Task: estimate the PBEsol result for MgCuP in Pnma (+1.5% shear strain between [100] and [001]).
Answer: energy difference ΔE with respect to the unstrained lattice 0.595 meV per atom and shear stress τ 0.883 GPa

Q: What does LDA give for WMoS4 in P-6m2 (+1% biaxial strain in the (0001) plane)?
A: The energy difference ΔE with respect to the unstrained lattice is 3.311 meV per atom and the half-trace of the in-plane stress tensor (compression negative) is 3.047 GPa.

Q: What does PET-OMat-S (machine-learned potential) give for CuLiO2 in P3m1 (shear strain of +1.8% between the [11-20] and [0001] directions)?
A: The energy difference ΔE with respect to the unstrained lattice is 0.075 meV per atom and the shear stress τ is 0.204 GPa.

Q: What does PET-OMat-S (machine-learned potential) give for B8 FeO in P63/mmc (+1.5% uniaxial strain along [11-20]) (remark: doubtful: it relaxed to a cell whose proportions differ from the given one's by over 8%)?
A: The energy difference ΔE with respect to the unstrained lattice is -3.185 meV per atom and the axial stress under uniaxial loading (tensile positive) is 2.303 GPa.

Task: estimate the PET-OMAD-S+D3(BJ) (machine-learned potential) result for In3GaSe4 in P3m1 (-2% biaxial strain in the (0001) plane).
Answer: energy difference ΔE with respect to the unstrained lattice 6.127 meV per atom and half-trace of the in-plane stress tensor (compression negative) -1.926 GPa

Q: What does MACE-MPA-0 (machine-learned potential) give for CNZr2 in C2/m (-1.6% uniaxial strain parallel to [010])?
A: The energy difference ΔE with respect to the unstrained lattice is 4.040 meV per atom and the axial stress under uniaxial loading (tensile positive) is -6.333 GPa.

Q: What does CHGNet 0.3.0 (machine-learned potential) give for CuLaSTe in P2_1/c ((010)-plane biaxial strain: +1.5%, cell clamped out of plane)?
A: The energy difference ΔE with respect to the unstrained lattice is 3.643 meV per atom and the half-trace of the in-plane stress tensor (compression negative) is 1.530 GPa.

Task: estimate the PBE result for ordered Sc0.5In0.5N in C2/m ((001)-plane biaxial strain: +1.6%, cell clamped out of plane) (remark: doubtful).
Answer: energy difference ΔE with respect to the unstrained lattice 7.694 meV per atom

Task: estimate the PET-OMat-S+D3(BJ) (machine-learned potential) result for ordered InTe0.125S0.125Se0.75 in R3m ((0001)-plane biaxial strain: -3%).
Answer: energy difference ΔE with respect to the unstrained lattice 13.15 meV per atom and half-trace of the in-plane stress tensor (compression negative) -2.483 GPa

Q: What does PET-OMat-S (machine-learned potential) give for PbSeSnTe in R3m ((0001)-plane biaxial strain: -3.6%, cell clamped out of plane)?
A: The energy difference ΔE with respect to the unstrained lattice is 23.24 meV per atom and the half-trace of the in-plane stress tensor (compression negative) is -3.534 GPa.

Task: estimate the MACE-MPA-0 (machine-learned potential) result for Co2Fe5NiPd2 in Amm2 (under uniaxial strain of +2% in the [100] direction, other dimensions fixed).
Answer: energy difference ΔE with respect to the unstrained lattice 3.224 meV per atom and axial stress under uniaxial loading (tensile positive) 3.977 GPa

Task: estimate the AM05 result for ScAl2N3 in P3m1 (+2% biaxial strain in the (0001) plane).
Answer: energy difference ΔE with respect to the unstrained lattice 10.66 meV per atom and half-trace of the in-plane stress tensor (compression negative) 6.935 GPa

Task: estimate the PBEsol result for Al2Ga3InN3P3 in P31m ((11-20)-plane biaxial strain: +3%).
Answer: energy difference ΔE with respect to the unstrained lattice 17.20 meV per atom and half-trace of the in-plane stress tensor (compression negative) 6.063 GPa

Task: estimate the PET-MAD-S 1.6 (machine-learned potential) result for rock-salt ZrN in Fm-3m (-1.5% biaxial strain in the (001) plane).
Answer: energy difference ΔE with respect to the unstrained lattice 9.375 meV per atom and half-trace of the in-plane stress tensor (compression negative) -8.621 GPa

Q: What does PBE give for Ag3Br2Cl2Li in P4mm (-1% uniaxial strain parallel to [100])?
A: The energy difference ΔE with respect to the unstrained lattice is 0.187 meV per atom and the axial stress under uniaxial loading (tensile positive) is -0.250 GPa.

Q: What does rSCAN give for a sheet of SnS2 (+3% biaxial strain in its plane)?
A: The energy difference ΔE with respect to the unstrained lattice is 18.96 meV per atom and the average in-plane stress (tensile positive) is 2.582 N/m.